Computed values

BaZrO3 in I4/mcm, (001) surface, ending in BaO over ZrO2, from the bulk band edges | r2SCAN | ionization energy 3.97 eV
HfZr$_{3}$O in Pm$\bar{3}$m, (110)-oriented surface, outermost layer 2 Zr, subsurface HfZrO and, on the other side, outermost layer HfZrO, subsurface 2 Zr | r2SCAN | mean surface energy 2.08 J/m² | mean tensile surface stress averaged over directions 1.7 N/m
bytízite (Cu$_{3}$SbSe$_{3}$), point defect H$_\text{i}$ | r2SCAN with HSE06 band edges | transition level above valence band (+1/-1) 0.55 eV | transition level below conduction band (+1/-1) 0.76 eV
TiFeIrAl in F$\bar{4}$3m, self-localized hole | r2SCAN (remark: no self-trapped carrier was found) | trapping energy 0.00 eV
MgS$_{2}$O$_{7}$ in P$\bar{1}$, (01$\bar{1}$)-oriented surface, outermost layer O, subsurface S and O | r2SCAN | outer atoms move out from slab middle (O) 0.03 Å
MgGa$_{2}$Se$_{2}$S$_{2}$ in R$\bar{3}$m, point defect H$_\text{i}$ | r2SCAN+rVV10 with HSE06 band edges | transition level above valence band (+1/-1) 1.90 eV | transition level below conduction band (+1/-1) 0.48 eV
Pd2Te3 in P-3m1 | r2SCAN+rVV10 | formation energy -0.35 eV/atom
zinc-blende CdTe, migration of the Pd interstitial, charge state 0 | RPA+ on r2SCAN's orbitals (remark: this method missed its lab check) | migration barrier (in all three dimensions) 0.34 eV
MgAgAs-type ScAuSn, point defect Zr$_\text{Sc}$ | HSE06 | transition level above valence band (+1/0) 0.29 eV | transition level below conduction band (+1/0) 0.02 eV
Nb$_{3}$B$_{2}$ in P4/mbm, dilute point defect Zr$_\text{Nb}$ | r2SCAN | heat of solution at saturation 0.31 eV | change of volume 3.4 Å³ per solute atom
corundum-type Ga$_{2}$O$_{3}$, (10$\bar{1}$1)-oriented surface, outermost layer O, subsurface Ga | r2SCAN | filled surface states above valence top 0.84 eV | empty surface states below conduction bottom 0.10 eV | tensile surface stress averaged over directions 0.9 N/m
Ho$_{2}$Au$_{2}$Sn in P4$_{2}$/mnm, (001)-oriented surface, outermost layer half a layer of Sn, subsurface Au | r2SCAN | surface energy 1.33 J/m2